Calculated properties

amorphous GaZnO_x (Ga/Zn = 1/1), O atom (bonded to 2 Ga and 1 Zn; 3.75 Å from the defect) at an O vacancy holding one H (charge -1; as H on metal; the missing O was bonded to 2 Ga and 1 Zn; nearest metals Ga at 1.4 Å, Ga at 2.0 Å, Zn at 2.0 Å, Ga at 3.3 Å and Ga at 3.5 Å) by DFT (r2SCAN) (remark: such values missed their lab check; a learned potential made the glass; metals trap two of the electrons; includes a lasting rearrangement of the glass) -> C_Q(¹⁷O) 5.41 MHz, electric-field-gradient (EFG) asymmetry η 0.53
amorphous In-Ga-Zn oxide (In:Ga:Zn = 1:3:6), O atom (neighbours Ga at 1.85 Å (which has 4 O), Zn at 1.97 Å (3 O), Zn at 2.04 Å (5 O), Zn at 2.21 Å (4 O); 2.92 Å from the defect) at an O vacancy (charge 0; the missing O was bonded to 1 Ga and 3 Zn; nearest metals Ga at 1.6 Å, Zn at 1.6 Å, Zn at 2.1 Å, Zn at 2.4 Å and Ga at 3.4 Å), 1 eV broadening, energy scale calibrated to ZnO's measured peak by LAK with a full core hole on r2SCAN geometries (remark: such values missed their lab check; a learned potential made the glass) -> E$_{onset}$ (O K-edge, σ = 0.25 Mb) 531.97 eV, E$_{centroid}$ (O K-edge XAS, 528–548 eV) 538.85 eV, energy of the 1st of 4 peaks in the oxygen K-edge X-ray absorption spectrum 535.1 eV, E$_{peak}$ (O K-edge XAS, 2nd of 4 peaks) 537.6 eV, O K-edge XANES peak position (peak 3 of 4) 543.2 eV, O K-edge XAS peak position (4th of 4 peaks) 546.3 eV
amorphous InGaO_x (In/Ga = 2/1), In atom (neighbours O at 2.06, 2.25, 2.27, 2.43 and 2.48 Å; H at 2.16 Å; nearest metal Ga at 2.99 Å; 1.9 Å from the defect) with the most spin in its sphere at an O vacancy with one H 2.7 Å away (charge 0; as H on metal; the missing O was bonded to 2 In and 2 Ga; the metals nearest to the vacant site are In at 1.9 Å, Ga at 2.1 Å, In at 2.2 Å, Ga at 2.5 Å and Ga at 3.6 Å) by LAK on r2SCAN geometries (remark: a learned potential made the glass; this form is never the stable one in HSE06) -> s-projected atomic spin population (PAW sphere) 0.106 electrons, n$_p$↑ − n$_p$↓ within the atomic PAW sphere 0.066 electrons, d-projected spin population within the atomic PAW sphere 0.004 electrons
platinum dialuminide (Fm-3m), Al-site Re (Re$_{\mathrm{Al}}$), chemical-potential range limited by precipitation of the pure elements or by vacancies forming spontaneously, without other compounds as competing phases by RPBE on r2SCAN geometries (remark: not checked against measurements) -> solution energy of Re under Pt-rich conditions, relative to bulk Re 1.39 eV, solution energy of Re under Al-rich conditions, relative to bulk Re 2.71 eV
H$_2$(ads) on surface-fluorinated wurtzite-structure ZnO(10-10) with 11.9 F per 100 Å², molecularly adsorbed at 0.75 per nm² by r2SCAN+rVV10 (remark: the surface is metastable, as it has a lower form) -> E$_{def}$(surface) 0.00 eV, E(adsorbate in adsorbed geometry) − E(relaxed free adsorbate) 0.00 eV, interaction energy of the deformed adsorbate and surface -0.09 eV, dispersion component of the adsorption energy from the nonlocal correlation functional -0.05 eV, change in zero-point energy upon adsorption 0.05 eV, highest harmonic wavenumber of the adsorbate 4370 1/cm
hexagonal La2O3 (P-3m1), C on La's site, net spin 2 μB at charge +3 and 1 μB at charge +2 by DD-r2SCAN (remark: the same atoms are lower as another defect; such values missed their lab check) -> vertical emission energy for radiative capture of an electron by the defect in charge state +3 3.77 eV
amorphous InZnO_x (In/Zn = 1/3), Zn atom (bonded to 4 O; 3.68 Å from the defect) at an O vacancy (charge +2; the missing O was bonded to 1 In and 2 Zn; nearest metals Zn at 2.2 Å, In at 2.2 Å, Zn at 2.2 Å, Zn at 2.5 Å and Zn at 2.8 Å) by DFT (r2SCAN) (remark: not checked against measurements; a learned potential made the glass; without the cell's charged background, about 0.2 eV higher per unit of positive charge; with the core hole its sign may differ) -> Zn 1s BE shift (initial state only) vs. mean Zn BE of the defect-free film 0.10 eV, Zn 1s binding energy shift without final-state effects, relative to the same atom in the absence of the defect -0.13 eV
isolated Na adatom on H-passivated Si(111) with one H per top-layer Si atom by rev-vdW-DF2 (remark: the same calculation in r2SCAN+rVV10 missed its lab check on barriers) -> lowest-barrier direction's hop activation energy 0.151 eV
IrAl (Pm-3m), vacancy-mediated Ta diffusion, replacing iridium, with an iridium-site vacancy as its partner by PBEsol on r2SCAN geometries (remark: not checked against measurements; an upper bound; activation energies built on it missed their lab check) -> barrier to long-range 3D migration 4.69 eV, E$_{saddle}$,max (solute hops) − E$_{min}$ (solute–vacancy pair) 2.86 eV
free-standing brookite TiO$_2$(210) slab with 4 cation layers, reference cell for hkl: 9.2 × 5.4 × 5.1 Å, adsorbate loading per face: 4 H$_2$O per 73 Å² by r2SCAN+rVV10 (remark: not checked against measurements; sensitive to the arrangement of H) -> mean M–(μ_2-O) bond distance on the face with the lower vacuum energy level 1.88 Å, average Bader charge of O bonded to 2 cations at the surface with the lower vacuum level -1.11 e, mean M–(μ_3-O) bond distance on the face with the lower vacuum energy level 1.97 Å, average Bader charge of O bonded to 3 cations at the surface with the lower vacuum level -1.18 e, average cation–OH bond length for OH coordinated to 1 cation on the lower-vacuum-level face 1.88 Å, average net Bader charge of OH with 1 cation neighbor at the lower-vacuum-level surface -0.58 e
iridium (Fm-3m), Pd_Ir at the 1/2⟨110⟩ edge dislocation, b = 1/2⟨110⟩, line direction ⟨112⟩, slip plane (111), defect spacing of 9.4 Å along the line by DFT-PBEsol (remark: the same calculation in r2SCAN missed its lab check in other metals) -> binding energy to the dislocation (positive = attractive) 0.45 eV
wurtzite aluminium nitride (P6$_3$mc), complex formed by Al-site Sc and a N self-interstitial (Sc$_{\mathrm{Al}}$–N$_{\mathrm{i}}$), charge +1, spin 1, about Cs symmetry, nucleus: Al with 4 N at 1.84 to 1.91 Å, 2.6 Å from the atom with the most spin, mean of 2 alike by hybrid DFT (HSE06) (remark: the isotropic part lacks core polarization) -> aluminum-27 A-tensor principal value closest to zero 22.0 MHz, ²⁷Al principal hyperfine constant A$_{ii}$ (middle in magnitude) 22.4 MHz, aluminum-27 A-tensor principal value with the largest magnitude 35.9 MHz